Calculated properties

Within optB88-vdW//rev-vdW-DF2, the reaction Ru(CO)5* → Ru(CO)4* + CO* on Ru(0001) precovered with 7.5 NH per nm² (1.59 nm² cell) (remark: the same calculation in rev-vdW-DF2 missed its lab check on clean surfaces' barriers; a ligand is bound by another atom than usual; an adsorbed state may be short-lived; it may split as it lands; the layer has a lower arrangement that the search missed) is found to have an activation barrier from the adsorbed reactant of 0.04 eV.
Within HISS, N substituting for S ($\mathrm{N_{S}}$) in zinc-blende ZnS (spin-polarized, total moment 1 μB at charge state +2 and 0 μB at charge state +1) (remark: it has rearranged away from the named sites; such values missed their lab check) is found to have a relaxation energy (charge +2, from the geometry of charge +1) of 0.91 eV, a Huang Rhys factor (charge +2, from the geometry of charge +1) of 57, an effective phonon energy (charge +2, along the +2/+1 configuration coordinate) of 15 meV, a relaxation energy (charge +1, from the geometry of charge +2) of 1.08 eV, a Huang Rhys factor (charge +1, from the geometry of charge +2) of 41 and an effective phonon energy (charge +1, along the +2/+1 configuration coordinate) of 25 meV.
The etch step (*C)3CH + NF2(g) → (*C)3C• + NHF2(g) (NF2• taking H) on fully H-terminated diamond(111) (1 ML, one H per top-layer C) (A$_{cell}$ = 0.88 nm²) was studied in HSE06-D3(BJ)//r²SCAN+rVV10 (remark: this method missed its lab check on barriers; semilocal DFT tends to lower or remove radicals' barriers), where its transition-state energy (relative to the separated reactants) equals 0.92 eV and its reverse barrier (from the adsorbed products) equals 0.15 eV.
Within transition-state theory on r²SCAN+rVV10, the reaction In-O + H2S → In-SH + H-O of one molecule with one In-O bond in amorphous InGaZnO$_4$ network (for a single typical 2.12 Å bond, target In 5-fold coordinated by O, leaving O 4-fold by In at 90°, 99° and 117° to the bond) (remark: not checked against measurements; a learned potential made the glass; other bonds change too; includes the molecule's move from another atom, where it may react more easily; the attacked bond doesn't fully break; no tunnelling or back reaction) is found to have a log10 of the prefactor in s⁻¹ (including the zero-point term, 25 °C) of 14.6, a log10 of the prefactor in s⁻¹ (including the zero-point term, 400 °C) of 13.8 and a log10 of the prefactor in s⁻¹ (including the zero-point term, 900 °C) of 13.6.
a Ga vacancy near the interface of pseudomorphic Al0.5Ga0.5N on GaN(0001) (3.6 Å into the GaN from interface 1, the Ga face, (0001), of GaN against Al0.5Ga0.5N, at a site bonded to 4 N) was studied in hybrid DFT (HSE06) (remark: one site in one model; this method missed its lab check), where its isotropic N-14 hyperfine coupling of the atom with the most spin (charge state -2) equals 38.2 MHz.
Ni at an interstitial site ($\mathrm{Ni_{i}}$) in zinc-blende GaAs [F$\bar{4}$3m, cubic] (net charge 0 e) was studied in DFT (r2SCAN), where its Bader charge of As (mean over 3 atoms 2.4 Å from the defect's centre) equals -0.67 e, its Bader charge of Ga (mean over 3 atoms 2.4 Å from the defect's centre) equals 0.63 e, its Bader charge of As (one atom 3.6 Å from the defect's centre) equals -0.66 e, its Bader charge of Ga (mean over 3 atoms 3.6 Å from the defect's centre) equals 0.67 e, its Bader charge of Ga (one atom 3.8 Å from the defect's centre) equals 0.67 e and its Bader charge of As (mean over 3 atoms 3.8 Å from the defect's centre) equals -0.66 e.
Within harmonic transition-state theory on RPBE//rev-vdW-DF2, the reaction MoO2Br2* → MoOBr2* + O* on Si-terminated tetragonal MoSi2(112) precovered with 5.6 I per nm² (1.24 nm² cell) (remark: the barrier may be too high, as the path starts above the reactants' lowest state; the surface itself rearranges; the layer rearranges into a higher form than its reference, and a lower one may exist; the search may have missed a lower arrangement of the layer; may be too fast, as any rise to the separated fragments isn't counted) is found to have a log10 of the reaction probability per collision from the gas (300 °C, if the layer doesn't block it) of -21.9.
Within DD-PBE0 on HSE06 geometries, S substituting for O ($\mathrm{S_{O}}$) in rock-salt MgO (charge +3, spin 1/2, about C1 symmetry, nucleus: Mg with 5 O at 1.91 to 2.17 Å and 1 S at 2.35 Å, 2.35 Å from the atom with the most spin) (remark: this charge is never the stable one; the isotropic part lacks core polarization) is found to have an isotropic ²⁵Mg hyperfine coupling a of 3.46 MHz and an axial ²⁵Mg hyperfine coupling b (A∥ = a + 2b) of -0.50 MHz.
V_O near the a-La$_2$O$_3$/a-HfO$_2$ interface (0.5 Å into the amorphous La2O3 from interface 1, total charge +2, reaction: among the atoms of H in the O vacancy + H on a nearby anion, a step that breaks La-O, La-O, La-O, La-O, La-H, Hf-O, Hf-H and O-H and forms La-H, La-O, La-O, La-O, La-H, La-H, O-H, Hf-O and Hf-H) was studied in HISS (remark: one path at one site in one model; a more direct path may be much lower; may include a change elsewhere in the stack; the reactants have a lower arrangement; not checked against measurements), where its forward barrier equals 1.13 eV.
an orthorhombic (Pca2_1) HfO$_2$(111) ferroelectric capacitor with Ru(0001) electrodes at zero bias (6 cation planes thick, hcp Ru strained to fit the film, abrupt single-domain model, polarization counted from cubic fluorite, with 1/2 O removed and 1/2 N added for each outermost cation at its top interface, polarized toward the top interface) was studied in RPBE on r²SCAN+rVV10 geometries (remark: not checked against measurements; includes any change in the interface's reconstruction), where its energy change from the stoichiometric interface (relative to O2 and N2 at 0 K, uncorrected) equals 2.00 eV per O replaced.
the reaction Si2H6* → 2 SiH3* on Ni/Si-terminated NiSi(010) (axes b < a < c) was studied in RPBE//rev-vdW-DF2, where its energy of the transition state relative to the gas-phase reactant equals -0.22 eV.
Within rev-vdW-DF2, CoH(PF$_3$)$_4$/CoSi$_2$(111) (Si termination, CH$_3$ precoverage 4.0 nm⁻²) (slab cell with a surface area of 1.49 nm²) is found to have a longest Co-P bond length within the adsorbate of 2.08 Å, a longest F-P bond length within the adsorbate of 1.58 Å and a Co-H bond length within the adsorbate of 1.51 Å.
The band of the antisymmetric C-H stretch of CH2 bonded to C and Zn (mixed with the antisymmetric C-H stretch of CH3 bonded to C; one mode per cell) at the reacting site after the step O-SiMe3* + ZnEt2 → O-ZnEt* + SiMe3Et (earlier: SiMe3(NMe2) binds at O-H and loses NMe2 as HNMe2) on OH-terminated α-Al$_2$O$_3$(0001) with 15.3 bridging OH nm⁻² (1.4 nm² per periodic cell) was studied in rev-vdW-DF2 (remark: such values missed their lab check in r2SCAN+rVV10; the product may have lower forms), where its harmonic wavenumber equals 2977 cm-1.
The reaction ZrH4* → Zr vacancy + ZrH4(g) at a top Zr atom (originally bonded to 6 F; already out on the surface, 6.4 Å from its lattice site) on fluorinated monoclinic ZrO2(-111), with 18.0 F per nm² (in a rebuilt form of the surface, 1.33 nm² cell) was studied in HSE06-D3(BJ)//r²SCAN+rVV10 (remark: not checked against measurements; includes a rearrangement of the surface; the surface has many rebuilt forms, and lower ones may exist; the surface is metastable, as it has a lower form), where its desorption energy of the etch product equals 4.44 eV.
An O atom (bonded to 3 In; to 4 In without the defect; 1.44 Å from the defect) at interstitial H (charge -1; as a hydroxyl; nearest metals In at 2.5 Å, In at 2.7 Å, In at 2.8 Å, In at 2.9 Å and In at 2.9 Å) in amorphous In2O3 was studied in HSE06 on r²SCAN geometries (remark: such values missed their lab check; a learned potential made the glass; it may ionize in a larger cell; metals trap two of the electrons, and in HSE06 such forms are almost never as stable as charge +1; includes a lasting rearrangement of the glass), where its quadrupole coupling C_Q of ¹⁷O equals 3.26 MHz.
transition state 1 in the aqueous-phase Zn–S scission of the ZnS model cluster Zn(OH)(H$_2$O)$_2$-SH by HF (3 further explicit waters, etchant at 1 mol/L, a path on which the metal first binds the new group; at this point: Zn-F forms) was studied in B3LYP-D4/C-PCM, where its Zn-S distance (bond to the leaving group) equals 2.335 Å, its magnitude of the imaginary frequency equals 94 cm-1, its Zn-F distance (forming bond) equals 2.336 Å and its angle between the forming bond and the bond to the leaving group equals 168 degrees.
Within DD-r²SCAN, Cd substituting for Zr ($\mathrm{Cd_{Zr}}$) in monoclinic ZrO$_2$ [P2$_1$/c, monoclinic] (spin-polarized, total moment 2 μB at charge state +2 and 1 μB at charge state +1) (remark: the same atoms are lower as another defect; such values missed their lab check) is found to have a vertical emission energy if radiative (electron capture at charge +2) of 3.98 eV.
The S-H pair ($\mathrm{S_{O}}$–$\mathrm{H_{i}}$) in alpha-quartz SiO$_2$ (most stable geometry for each charge state) was studied in hybrid DFT (HSE06) (remark: not checked against measurements), where its lowest principal value of the elastic dipole (positive if it expands the crystal) (charge -1, Fermi level at the valence band top) equals 4.5 eV, its middle principal value of the elastic dipole (positive if it expands the crystal) (charge -1, Fermi level at the valence band top) equals 6.8 eV and its highest principal value of the elastic dipole (positive if it expands the crystal) (charge -1, Fermi level at the valence band top) equals 9.6 eV.
An O atom (bonded to 3 In and 1 Ga; 2.76 Å from the defect) at an O vacancy holding one H (charge +1; as H on metal; the missing O was bonded to 3 In; nearest metals In at 2.0 Å, In at 2.1 Å, In at 2.3 Å, Zn at 2.8 Å and Ga at 3.3 Å) in amorphous indium gallium zinc oxide with an atomic ratio of In:Ga:Zn = 3:1:1 was studied in HSE06 on r²SCAN geometries (remark: such values missed their lab check; a learned potential made the glass; includes a lasting rearrangement of the glass), where its quadrupole coupling C_Q of ¹⁷O equals 3.12 MHz.
Within PBEsol ΔSCF on r²SCAN+rVV10 geometries, a Cl atom (in Cl2Si; bonded to Si) of the adsorbed product of the step SiCl3* → SiCl2* + Cl* (earlier: Si2Cl6 dissociates at its bond to SiCl3; SiCl3 = trichlorosilyl) on bare monoclinic HfO2(-111) (coverage 0.76 per nm²) (remark: its lab check passed, but had no case like this; the product may have lower forms) is found to have a core-level Cl 2p3/2 binding energy (from the vacuum level of the adsorbate-free surface, calibrated to one measured line) of 205.29 eV.
Within PBEsol ΔSCF on HSE06 geometries, an added F atom (bonded to 1 Hf at 1.95 Å; 1.0 Å into the amorphous InGa3Zn2O8 from the interface) at an O vacancy with added 2 F (charge 0; 1.4 Å into the amorphous InGa3Zn2O8 from the interface) in a stack of all-amorphous HfO$_2$-on-InGa$_3$Zn$_2$O$_8$ stack (remark: atoms' shifts narrowly missed their lab check; one small model of the interface; includes a wider rearrangement of the stack) is found to have a core-level F 1s binding energy (from the valence band maximum of amorphous InGa3Zn2O8, calibrated to one measured line) of 682.21 eV.
Within r²SCAN ΔSCF, an O atom (neighbours Ga at 1.84 Å (which has 3 O), In at 2.09 Å (5 O), Zn at 2.16 Å (4 O), In at 2.39 Å (7 O); 2.54 Å from the defect) at an O vacancy holding one H (charge -1; as H on metal; the missing O was bonded to 1 In, 1 Ga and 1 Zn; nearest metals Ga at 1.7 Å, In at 2.2 Å, Zn at 2.4 Å, Zn at 3.1 Å and Zn at 3.2 Å) in amorphous indium gallium zinc oxide with an atomic ratio of In:Ga:Zn = 1:1:2 (remark: not checked against measurements; a learned potential made the glass; it may ionize in a larger cell; metals trap two of the electrons, and in HSE06 such forms are almost never as stable as charge +1; without the cell's charged background, about 0.2 eV higher per unit of positive charge) is found to have a core-level O 1s binding-energy shift (relative to its element's mean in the defect-free film) of -0.51 eV.
the aqueous reaction SiF3(N(CH3)(SiH3)) + H3PO4 → SiH3(NHCH3) + SiF3(OP(O)(OH)2) (pure water as a continuum only, non-dissociated solutes at 1 mol/L) was studied in ωB97M-V/C-PCM//B3LYP-D4 (remark: checked against only a few measurements), where its Gibbs energy of reaction at 25 °C equals -13.0 kJ/mol.
Within HSE06 on r²SCAN+rVV10 geometries, 2H-stacked MoTe$_2$ (P63/mmc) in which silicon substitutes for 2.08% of the tellurium atoms (impurity density 5.4×10²⁰ cm⁻³) (layered bulk crystal, periodic neutral dopants, pristine r2SCAN+rVV10 cell, no SOC) (remark: not checked against measurements) is found to have a theoretical band gap of the undoped host of 1.180 eV, a theoretical change in the band gap on doping (between the host-like band edges) of 0.024 eV and a theoretical gap between the doped cell's filled and empty bands (at the sampled k-points) of 1.194 eV.
Within LAK on r²SCAN geometries, an O atom (bonded to 4 Zn; 2.29 Å from the defect) at an O vacancy holding one H (charge +1; as H on metal; the missing O was bonded to 1 Ga and 3 Zn; nearest metals Ga at 1.7 Å, Zn at 2.0 Å, Zn at 2.3 Å, Zn at 2.4 Å and Zn at 3.4 Å) in non-crystalline Ga-Zn oxide of metal composition Ga:Zn = 1:5 (remark: such values missed their lab check; a learned potential made the glass) is found to have a quadrupole coupling C_Q of ¹⁷O of 2.37 MHz.
a regular As-As bond near the Al$_2$O$_3$/As-terminated GaAs(001) interface (1.5 Å into the GaAs from interface 2, the lower As-terminated (001) face of GaAs against Al2O3, total charge 0, reaction: As-As + H2O → As-OH + H-As) was studied in HISS (remark: one path at one site in one model; may include a change elsewhere in the stack; not checked against measurements), where its energy of the transition state relative to the neutral site alone and H2O in the gas equals 1.66 eV and its energy of the final state relative to the neutral site alone and H2O in the gas equals -0.02 eV.
Within TASK, a near-interface Ga vacancy, SiO$_2$ on the polar faces of GaN (6.0 Å inside GaN from its Ga-polar (0001) interface with SiO$_2$ (interface 1), bonded to 4 N) (remark: one site in one model; one charge is only metastable; the defect moves or rebonds away from this site; not converged with the cell's size; an unsure charge correction; the same calculation in HSE06 missed its lab check) is found to have a transition level above valence band of GaN (+4/+3) of -0.26 eV.
nitrogen vacancy near the Si$_3$N$_4$/GaN(1$\bar{1}$00) interface (depth 2.5 Å in a-Si$_3$N$_4$ from interface 2, 3-fold Si-coordinated site, E$_F$ = E$_V$(GaN), N$_2$ molecule as reference) was studied in hybrid DFT (HSE06) (remark: one site in one model; not checked against measurements), where its formation energy (charge +2) equals -1.34 eV, its formation energy (charge +1) equals -0.59 eV, its formation energy (charge 0) equals 2.50 eV and its formation energy (charge -1) equals 6.26 eV.
A Ga atom (bonded to 4 O at 1.82 to 1.86 Å) in amorphous indium gallium zinc oxide with an atomic ratio of In:Ga:Zn = 1:3:6 (non-defective cell, melt-quench realization 6) was studied in HSE06 on r²SCAN geometries (remark: such values missed their lab check; a learned potential made the glass), where its quadrupole coupling C_Q of ⁷¹Ga equals 14.9 MHz.
A Hf atom (in C9H24HfN3; bonded to 3 N, and to 2 O of the surface) of the adsorbed product of the step O-H* + Hf(NEtMe)4 → O-Hf(NEtMe)3* + HNEtMe on hydroxylated wurtzite ZnO(10-10), with 3.0 terminal OH, 3.0 bridging OH and 3.0 H2O per nm² (coverage 0.75 per nm²) was studied in HSE06 ΔSCF on r²SCAN+rVV10 geometries (remark: not checked against measurements; the product may have lower forms; less sure for a transition metal in a compound), where its core-level Hf 4f7/2 binding-energy shift (relative to Hf bonded to 4 N in gaseous Hf(NEtMe)4) equals -0.19 eV.
Within DFT (r2SCAN), a Ga atom (bonded to 6 O; 3.94 Å from the defect) at interstitial H (charge +1; as a hydroxyl; nearest metals Ga at 2.6 Å, Ga at 2.6 Å, Ga at 2.7 Å, Ga at 3.1 Å and In at 3.3 Å) in non-crystalline In-Ga oxide of metal composition In:Ga = 1:2 (remark: such values missed their lab check; a learned potential made the glass; includes a lasting rearrangement of the glass) is found to have a quadrupole coupling C_Q of ⁷¹Ga of 8.5 MHz and a field-gradient asymmetry η of 0.52.
Within DFT (r2SCAN), a Ga atom (bonded to 4 O; 3.28 Å from the defect) at an O vacancy (charge +2; the missing O was bonded to 2 Ga and 1 Zn; nearest metals Zn at 1.8 Å, Ga at 2.1 Å, Ga at 2.6 Å, Zn at 3.0 Å and Ga at 3.3 Å) in non-crystalline Ga-Zn oxide of metal composition Ga:Zn = 2:1 (remark: such values missed their lab check; a learned potential made the glass) is found to have a quadrupole coupling C_Q of ⁷¹Ga of -12.7 MHz and a field-gradient asymmetry η of 0.60.